Calculated properties

TiSe$_3$ (titanium triselenide) (space group P2$_1$/m), temperature: 600, doping: 21 by r²SCAN => inertial (conductivity) effective mass at 10²¹ electrons/cm³ and 600 K 0.55 m0, Fermi surface complexity factor at an electron concentration of 10²¹ cm⁻³ and 600 K 9.2, maximum n-type power factor along the best axis at 600 K (τ = 10 fs) 207.0 μW/(cm K²), conductivity effective mass m*$_c$ at 600 K for a hole concentration of 10²¹ cm⁻³ 0.99 m0, hole complexity factor at 600 K and p = 10²¹ cm⁻³ 1.7, doping-optimized p-type power factor along the most favorable axis at 600 K for a 10 fs scattering time 49.0 μW/(cm K²)